Computed values

We ran r2SCAN molecular dynamics on one impact of a neutral 25 eV H atom on amorphous SiO₂ with 1.4 free OH groups per nm² (perpendicular impact on a slab at 0 K, lateral offsets of 0.34 Å from O lying 0.6 Å below the uppermost host atom and 1.46 Å from Si lying 1.2 Å below it, depth negative above that atom) (remark: one trajectory, not a mean; a learned potential made the glass) and found that its kinetic energy of the projectile (at 0.1 fs) is 25.02 eV, its kinetic energy of the projectile (at 1 fs) is 24.96 eV, its kinetic energy of the projectile (at 2 fs) is 24.50 eV, its kinetic energy of the projectile (at 2.9 fs) is 23.26 eV, its kinetic energy of the projectile (at 3.8 fs) is 9.70 eV and its kinetic energy of the projectile (at 4.1 fs) is 12.97 eV.
When one impact of a neutral 50 eV Kr atom on chlorine-terminated silicon (100) in the 2×1 reconstruction (one Cl at each end of every dimer) (0° incidence, line of flight 1.91 Å from Si located 1.2 Å under the top and 0.14 Å from Si located 2.5 Å under the top, surface temperature 0 K, depths relative to the host's highest atom, below positive) is calculated with r2SCAN molecular dynamics (remark: one trajectory, not a mean), the kinetic energy of the projectile (at 1.2 fs) is 50.04 eV, the kinetic energy of the projectile (at 7.3 fs) is 49.95 eV, the kinetic energy of the projectile (at 13.3 fs) is 49.48 eV, the kinetic energy of the projectile (at 19.4 fs) is 48.45 eV, the kinetic energy of the projectile (at 25.6 fs) is 47.52 eV and the kinetic energy of the projectile (at 31.8 fs) is 47.63 eV.